First-principles data

compound & system & theory & remark & relative enthalpy ΔH at 298 K (isolated reactants taken as zero) [kJ/mol] \\
\hline
reactant complex of the gas-phase ligand exchange Ti(N(CH3)2)3Cp + AlH3 → TiH(N(CH3)2)3 + AlH2Cp & singlet & PW6B95-D3(BJ)//ωB97X-D3(BJ) & not checked against measurements & -130.1 \\
an intermediate of the gas-phase ligand exchange Rh(hfac)(CO)2 + AlH(CH3)2 → RhH(CO)2 + Al(hfac)(CH3)2 & singlet, with both the old and the new bonds; hfac: hexafluoroacetylacetonate & ωB97M-V//ωB97X-D3(BJ) & not checked against measurements & -135.9 \\
intermediate complex in the ligand exchange RuOF4 + Al(CH3)2Cl → RuOClF3 + Al(CH3)2F in the gas phase & singlet, with both the old and the new bonds & PBE0-D3(BJ)//ωB97X-D3(BJ) & not checked against measurements & -110.6 \\
product complex for the gas-phase ligand-exchange reaction HfH3F + SiH4 → HfH4 + SiH3F & singlet & PW6B95-D3(BJ)//ωB97X-D3(BJ) & not checked against measurements & 63.3 \\
precursor complex in the gas-phase ligand metathesis of InHCl2 with AlH3 giving InH2Cl and AlH2Cl & singlet & PBE0-D3(BJ)//ωB97X-D3(BJ) & not checked against measurements & -84.6 \\